Q: What does DFT (r2SCAN) give for Ce-doped m-Hf₀.₅Zr₀.₅O₂ (P21/c), 6.25 cat% Ce (epitaxial constraint: polar phase (111), biaxial strain +1%, orientation of lowest energy for this phase, 1 SQS, Hf₁₅Zr₁₅Ce₂O₆₄) (remark: not checked against measurements)?
A: The one third of the trace of the static dielectric tensor at fixed strain is 21.3, the clamped static out-of-plane κ for a long axis about 55° and a 2-fold axis about 55° to the film normal, the normal lying in the obtuse angle is 22.6, the mean electronic dielectric constant is 5.01, the lowest principal static dielectric constant at constant strain is 18.6, the intermediate principal clamped static permittivity ε^S is 22.0 and the largest principal static εr at constant strain is 23.2.

Task: estimate the DFT (r2SCAN) result for P42/nmc-phase ZrO₂ whose cation sites are 3.12% Ta and whose anion sites are 1.56% N (no applied stress, one SQS realization with cell contents Zr₃₁TaO₆₃N) (remark: the same calculation in r2SCAN+rVV10 missed its lab check).
Answer: one third of the trace of the static dielectric tensor at fixed strain 58.5, lowest principal static dielectric constant at constant strain 18.4, intermediate principal clamped static permittivity ε^S 76.8 and largest principal static εr at constant strain 80.4

Task: estimate the r2SCAN+rVV10 result for monoclinic P21/c ZrO₂ with 18.8% cation-site Al doping and 4.69% of O sites vacant for charge compensation (no applied stress, one SQS realization with cell contents Zr₂₆Al₆O₆₁).
Answer: one third of the trace of the static dielectric tensor at fixed strain 19.4, lowest principal static dielectric constant at constant strain 17.3, intermediate principal clamped static permittivity ε^S 19.8 and largest principal static εr at constant strain 21.2

Task: estimate the DFT (LDA) result for tetragonal (P42/nmc) Hf0.5Zr0.5O2 with Mg on 6.25% of the cation sites and compensating vacancies on 3.12% of the O sites (clamped to the polar phase's (001) plane at 0% biaxial strain, in its own lowest orientation, one quasi-random Hf15Zr15Mg2O62 cell) (remark: the same calculation in r2SCAN+rVV10 missed its lab check; the tetragonal cell is distorted, and is tetragonal only on average).
Answer: one third of the trace of the static dielectric tensor at fixed strain 32.0, clamped out-of-plane static dielectric constant with the c axis lying in the film plane 37.1, lowest principal static dielectric constant at constant strain 21.3, intermediate principal clamped static permittivity ε^S 36.7 and largest principal static εr at constant strain 38.0